DFT results

Calculations on Ta₂NbIr (Ama2) with GAM yield an energy of formation of -0.39 eV per atom. With LDA, we obtain for BaSrPdGa (R3m) an energy of formation of -0.52 eV per atom. Calculations on LiAlTe₂ (P3m1) with PBEsol yield an energy of formation of -0.58 eV per atom. With PBEsol, we obtain for AgSO₃ (P2₁/m) an energy of formation of -0.57 eV per atom. Calculations on HfTi2PtS8 (C2/m) with r²SCAN yield an energy of formation of -1.26 eV per atom. With r²SCAN, we obtain for Si3GeN4 (Pm) an energy of formation of -0.74 eV per atom. Calculations on Ti2Si (P-62m) with WC (remark: doubtful: it includes the strain energy of another functional's geometry) yield an energy of formation of -0.73 eV per atom. Calculations on IrWO4 (I41md) with vdW-DF-C09 (remark: doubtful: it includes the strain energy of another functional's geometry) yield an energy of formation of -1.64 eV per atom.